Calculated properties

Compound, System, Method, Remark, Result
vacant Ga site near the interface of pseudomorphic Al₀.₂₅Ga₀.₇₅N on GaN(0001), "6.2 Å deep in GaN from interface 1, the Ga-polar (0001) face of GaN in contact with Al₀.₂₅Ga₀.₇₅N, 4-fold N coordinated", HSE06, one site in one model; a metastable level; the defect moves or rebonds away from this site; a broken-symmetry spin state; this method missed its lab check; includes rebonding, vertical level above valence band of GaN (charge +2 to +1) 1.99 eV; relaxation energy after the vertical transition (charge +2 to +1) 1.03 eV; mass-weighted displacement ΔQ between the charge states (+2/+1) 12.0 amu^½ Å
N_O defect near the interface of SiO₂ with the polar faces of GaN, "GaN(000-1)/a-SiO₂, N face, interface 2, 2.6 Å into a-SiO₂, site coordinated by 2 Si", HSE06, one site in one model; includes a wider rearrangement of the stack; not converged with the cell's size; this method missed its lab check; includes rebonding, vertical level above valence band of GaN (charge +3 to +2) 2.44 eV; relaxation energy after the vertical transition (charge +3 to +2) 2.05 eV; mass-weighted displacement ΔQ between the charge states (+3/+2) 14.3 amu^½ Å
an Al vacancy near the interface of pseudomorphic Al0.5Ga0.5N on GaN(0001), "1.0 Å into the Al0.5Ga0.5N from interface 2, the N face, (000-1), of GaN against Al0.5Ga0.5N, at a site bonded to 4 N", HSE06, one site in one model; this method missed its lab check, vertical level above valence band of GaN (charge -1 to -2) 2.33 eV; relaxation energy after the vertical transition (charge -1 to -2) 0.60 eV; vertical level above valence band of GaN (charge -2 to -1) 1.21 eV; relaxation energy after the vertical transition (charge -2 to -1) 0.52 eV; mass-weighted displacement ΔQ between the charge states (-1/-2) 1.6 amu^½ Å
vacant N site near the boundary between Al₂SiO₅ and GaN(0001), "3.5 Å deep in GaN from interface 2, the N-polar (000-1) face of GaN in contact with Al₂SiO₅, 4-fold Ga coordinated", HSE06, one site in one model; a metastable level; not converged with the cell's size; an unsure charge correction; this method missed its lab check, vertical level above valence band of GaN (charge +2 to +1) 2.07 eV; relaxation energy after the vertical transition (charge +2 to +1) 0.95 eV; vertical level above valence band of GaN (charge +1 to +2) 0.27 eV; relaxation energy after the vertical transition (charge +1 to +2) 0.85 eV; mass-weighted displacement ΔQ between the charge states (+2/+1) 3.4 amu^½ Å
an O vacancy near the interface of HfO2 on GaN(0001), "1.9 Å into the amorphous HfO2 from interface 2, the N face, (000-1), of GaN against HfO2, at a site bonded to 2 Hf", HSE06, one site in one model; one charge is only metastable; the glass itself may hold the carrier; a nearby site is lower; a lower state of another sort isn't counted; includes a wider rearrangement of the stack; not converged with the cell's size; a lower structure may be missing; this method missed its lab check; includes rebonding, vertical level above valence band of GaN (charge +1 to +2) 1.58 eV; relaxation energy after the vertical transition (charge +1 to +2) 2.27 eV; mass-weighted displacement ΔQ between the charge states (+2/+1) 21.1 amu^½ Å
•N≡Si2Ga center near the Si₃N₄ interface with polar GaN surfaces, "1.3 Å into amorphous Si₃N₄ from interface 1 (Ga face, (0001), of GaN)", HSE06, one site in one model; the carrier is trapped on other atoms nearby; this method missed its lab check; includes rebonding, vertical level above valence band of GaN (charge 0 to -1) 2.83 eV; relaxation energy after the vertical transition (charge 0 to -1) 1.78 eV; mass-weighted displacement ΔQ between the charge states (0/-1) 4.7 amu^½ Å